First-principles data

- CuN2F2 (C2/m): r2SCAN+rVV10 magnitude of the N quadrupole coupling constant 5.65 MHz, highest nuclear quadrupole resonance frequency of nitrogen 4.26 MHz, principal EFG component V$_{zz}$ at the F site -8.14 ×10²¹ V/m², EFG asymmetry parameter η at the F site 0.70
- hexagonal Sc$_{2}$RuIn$_{3}$ (#194): DFT-r2SCAN magnitude of the Ru quadrupole coupling constant 19.1 MHz, highest nuclear quadrupole resonance frequency of ruthenium 5.72 MHz, principal EFG component V$_{zz}$ at the In site -14.7 ×10²¹ V/m², EFG asymmetry parameter η at the In site 0.31, magnitude of the In quadrupole coupling constant 275 MHz, highest nuclear quadrupole resonance frequency of indium 45.4 MHz